Simulation summary

| crystal | case | method | remark | Rice-Wang change in the work of separation per solute atom (negative if embrittling) (solute left where the cleavage finds it) [eV] | change in the work of separation per area (solute left where the cleavage finds it) [J/m²] |
|---|---|---|---|---|---|
| H dopant at the fcc-Cu Σ17[001](410) STGB | one segregated atom for every 0.79 nm² of boundary | r2SCAN | only its sign was checked against measurements | -0.40 | -0.08 |